Within r2SCAN with spin–orbit coupling, holes in Au$_{2}$O$_{7}$Se$_{2}$ (Pba2, #32) (remark: The undoped crystal's own electrons and holes change the coefficient by 10 μV/K or more up to 10¹⁸ per cm³ at 900 K, and the second set's often at heavier doping and lower temperature too. Those values hang on the gap, and on giving electrons and holes the same relaxation time. r2SCAN usually makes a gap too narrow. HSE06 gives these bands a gap of 3.03 eV; The holes are so heavy that they may hop rather than move in bands, which the calculation assumes) is found to have a S at carrier concentration 1e+18 cm⁻³ and T = 900 K of 790 μV/K, a S at carrier concentration 1e+19 cm⁻³ and T = 900 K of 623 μV/K, a S at carrier concentration 1e+20 cm⁻³ and T = 900 K of 424 μV/K and a S at carrier concentration 1e+21 cm⁻³ and T = 900 K of 221 μV/K. Within r2SCAN, C$_{2}$CaO$_{6}$Pd (R-3, #148) (calculated at 600 K) is found to have a median phonon mean free path for heat conduction of 13 nm, a v$_{median}$ of heat-carrying phonons of 3.2 km s⁻¹ and a median lifetime of heat-carrying phonons of 3.5 ps.